DFT results

| Formula | Space group | Functional | Remark | Result |
|---|---|---|---|---|
| KOsSbO6 | Imma, orthorhombic | r²SCAN | the magnetic order is undecided | largest atomic moment 0.72 μB; magnetisation 0.00 T; size of the spin polarisation at Fermi level 0.0 %; lead of parallel spins over the best other order -3 meV per magnetic atom |
| NaYbO2 | R-3m, rhombohedral | GGA-PBEsol | - | energy to lift an f electron into the empty bands, in the Hubbard-I limit 7.0 eV |